Simulation summary

1. SnPb₂ZnSeTe₃ (Pm, No. 6): PBEsol shear sound speed (polycrystalline) 1.565 km/s, elastic-constant Debye temperature TD 166.0 K
2. Pd5Co (P4/mmm): PBEsol (remark: not the ground state) shear sound speed (polycrystalline) 2.516 km/s, elastic-constant Debye temperature TD 349.3 K